Computed values

[r2SCAN] c-BP, Al_i defect, in the q = +3 charge state: Al self-force constant (same in all directions) = 20.0 eV/Å²